First-principles data

With r2SCAN+rVV10, we obtain for a free-standing (001) film of 6 cation layers cut from polar orthorhombic (Pca21) HfO2 (polar axis c, with 1 × (O replaced by 2 F) on each face per 26 Å² cell, faces named by its polarization as cut) (remark: not checked against measurements; the film left that phase as it relaxed, and what it became depends on the search) a mean cation Bader charge QB in cation layer 1 from the positively polarised surface of 2.66 e, a mean cation Bader charge QB in cation layer 2 from the positively polarised surface of 2.65 e, a mean cation Bader charge QB in cation layer 3 from the positively polarised surface of 2.65 e, a mean cation Bader charge QB in cation layer 4 from the positively polarised surface of 2.65 e, a mean cation Bader charge QB in cation layer 5 from the positively polarised surface of 2.65 e and a mean cation Bader charge QB in cation layer 6 from the positively polarised surface of 2.66 e.

With r2SCAN with HSE06 band edges, we obtain for a substitutional Pt impurity (PtSi) in diamond cubic elemental silicon in Fd-3m (remark: a charge may not be stable) a highest stable charge q of 2 e.

With transition-state theory on PBEsol, we obtain for a single Ru adatom at an A step (with a square microfacet) of Rh(111) (remark: the same calculation in r2SCAN+rVV10 missed its lab check on barriers; functionals disagree on its spin) a per-path rate constant for interlayer hopping down the step at 25 °C of 0.015 s⁻¹, a per-path rate constant for interlayer hopping down the step at 100 °C of 12 s⁻¹, a per-path rate constant for interlayer hopping down the step at 250 °C of 23000 s⁻¹ and a per-path rate constant for interlayer hopping down the step at 400 °C of 1.6e+06 s⁻¹.

With transition-state theory on HSE06-D3(BJ)//r2SCAN+rVV10, we obtain for the reaction [C2H3O2]* + Mo(PhEt)2 → [C2H3O2]Mo(PhEt)* + PhEt (Mo(PhEt)2 = bis(ethylbenzene)molybdenum) at a full inhibitor layer of acetic acid (bound by AcOH + OH* → C2H3O2* + H2O; 3.4 per nm²) on a-SiO₂ with an OH site density of 4.1 sites/nm² (1.45 nm² supercell, gas pressure 10 Pa) (remark: not checked against measurements; from a constrained structure, not a true saddle; one patch of a glass that a learned potential made; the slab has a lower form; with estimated vibrations) an activation energy for reaction out of the adsorbed state from the Arrhenius equation at 250 °C of 2.30 eV, a log10 of the surface reaction rate constant relative to the adsorbed state, k in s⁻¹, T = 250 °C of -9.4, a log10 of the back-reaction rate constant in s⁻¹ at 250 °C of 4.9 and a base-10 logarithm of the reactive sticking coefficient, 250 °C of -21.8.

Calculations on an antiparallel bilayer of CdBr2 on InSe sliding from AbbA BaC to AbbA CbA stacking (stacking written from the bottom layer up, anion sites capitalized, lattice mismatch fully accommodated by strain) with LDA (remark: not checked against measurements) yield a peak interlayer shear stress (out of AbbA CbA stacking) of 286 MPa.

Calculations on the step c-[CH(O)CH₂CH₂CHCHCH₂CH₂CH](ad) → cod(ad) + O(ad) on the (0001) facet of Ru (cod: 1,5-cyclooctadiene) with rev-vdW-DF2 yield a breaking O-C bond distance at the TS of 1.91 Å, a magnitude of the TS imaginary frequency with the slab atoms held fixed of 432 cm^-1, a net charge on the adsorbate at the saddle point (Bader partitioning) of -1.07 e and a zero-point energy correction to the forward activation energy of 0.01 eV.

Calculations on an O atom (bonded to 3 In; 3.14 Å from the defect) at interstitial H (charge +1; as a hydroxyl; nearest metals Zn at 2.4 Å, In at 2.6 Å, Ga at 2.7 Å, In at 3.1 Å and In at 3.1 Å) in amorphous mixed oxide of indium, gallium and zinc in the atomic proportions 3:1:1 with LAK on r2SCAN geometries (remark: such values missed their lab check; a learned potential made the glass) yield a C_Q (e²qQ/h) of ¹⁷O of 3.62 MHz.

With PBE0-D3(BJ), we obtain for gaseous [AlH2(OMe)]2 a d(Al-H), centre to ligand of 1.586 Å, a d(Al-O), centre to ligand of 1.846 Å, a q_IAO of the central Al of 0.93 e, a net atomic charge of the central aluminum atom by Bader partitioning of 2.37 e and a M···M distance (M = central atom) of 2.797 Å.

With PBEsol, we obtain for the band of the rock of CH3 bonded to O (6 modes per cell) at the reacting site after the step O-H* + Hf(OMe)4 → O-Hf(OMe)3* + MeOH on hydroxyl-terminated α-Al₂O₃(0001) (15.3 μ-OH/nm²) (simulation cell of 1.4 nm²) (remark: such values missed their lab check in r2SCAN+rVV10; the product may have lower forms) a mean harmonic wavenumber weighted by IR intensity of 1132 cm^-1.

Calculations on Ca substituting for In (CaIn) in cubic indium sesquioxide (charge 0, spin 1/2, on the In site with 6 O at a mean 2.18 Å, about C1 symmetry, nucleus: In with 6 O at 2.12 to 2.24 Å, 2.23 Å from the atom with the most spin) with PBEsol on HSE06 geometries (remark: a lower, rearranged state exists) yield a NQCC of ¹¹⁵In of 149 MHz and a N↑ − N↓ in the atom's Voronoi cell of -0.004 electrons.

With optB88-vdW//rev-vdW-DF2, we obtain for Rh(PF₃)₂* + AlH₃Cl* -> RhH(PF₃)₂* + AlH₂Cl* on Al/Rh-terminated RhAl (110) (remark: this method puts whole depositions too far uphill) an energy change of the surface reaction, each species adsorbed on its own of -0.11 eV.

Calculations on scandium trialuminide (Al₃Sc) in Pm-3m (L1_2 phase, under uniaxial tensile stress along [111]) with r2SCAN yield a d_min(Al–Al) at peak stress (neighbor pairs of the unstrained lattice) of 2.84 Å, a longest Al–Al bond length at peak stress (bonds as defined in the unstrained crystal) of 3.27 Å, a smallest aluminum–scandium separation at maximum stress between atoms that were neighbours at zero strain of 2.84 Å and a max. Al-Sc interatomic distance at max. stress (zero-strain neighbor list) of 3.27 Å.

With r2SCAN, we obtain for an In atom (bonded to 5 O; 3.47 Å from the defect) at an O vacancy (charge +2; the missing O was bonded to 2 In and 2 Zn; nearest metals Zn at 2.3 Å, In at 2.5 Å, In at 2.7 Å, Zn at 3.1 Å and Zn at 3.2 Å) in amorphous indium zinc oxide with an atomic In:Zn ratio of 1:1 (remark: not checked against measurements; a learned potential made the glass; without the cell's charged background, about 0.2 eV higher per unit of positive charge; with the core hole its sign may differ) an In 1s binding energy shift without final-state effects, relative to the In average in the defect-free film of -0.03 eV and a ΔEB(In 1s, initial state) with respect to the same site in the defect-free cell of 0.14 eV.

With LDA, we obtain for rutile TiO2 ((001) film clamped to the lattice of SnO2, space group I-4, the ideal rutile cell's axes a ≤ b, single domain at 0 K and fixed strain) (remark: the same calculation in r2SCAN+rVV10 missed its lab check; undoped rutile TiO2 comes out much too soft) an orientationally averaged static dielectric constant of 124, a static dielectric constant εs normal to the film plane of 185, a zero-frequency relative permittivity along a of 92.6, a static relative permittivity along the b axis of 92.6 and a static permittivity parallel to the c axis of 185.

With RPBE, we obtain for B interstitial migration in bcc elemental tantalum (path: the lowest for long-range travel) (remark: the same calculation in PBEsol missed its lab check) a migration volume ΔVm = ∂Em/∂P of 0.1 Å^3, a minimum ∂Em/∂ε_biax over orientations, (110) plane, tensile strain positive of -39 meV/%, a dE_m/dε for in-plane biaxial strain, (110) plane (ε > 0 in tension, max. over orientations) of 74 meV/%, a minimum strain derivative of the migration barrier over orientations, uniaxial stress along [100] (tensile strain positive) of -52 meV/% and an upper limit over orientations of the slope of hopping barrier versus tensile strain, uniaxial loading along [100] of 104 meV/%.

With r2SCAN+rVV10, we obtain for the reaction [C6H5S]* + Mo(CO)6 → [C6H5S]Mo(CO)5* + CO at a full inhibitor layer of benzenethiol (bound by PhSH + NH2* → C6H5S* + NH3; 3.4 per nm²) on a-Si₃N₄ with 4.3 NH₂/nm² and 4.3 NH/nm² (supercell area of 1.16 nm²) (remark: not checked against measurements; its edge-sharing tetrahedra may be unusually reactive; one patch of a glass that a learned potential made; the separated products may be too high; the slab has a lower form) an overall energy change of reaction from isolated reactants to isolated products of 1.65 eV.